Q: What does HSE06@PBE give for wurtzite AlN (10-10) (10.8 Å slab)?
A: The theoretical direct gap Eg,dir is 3.997 eV.
Measurements on bulk AlN (wurtzite, P63mc) find a band gap of 6.2 eV (300 K, direct).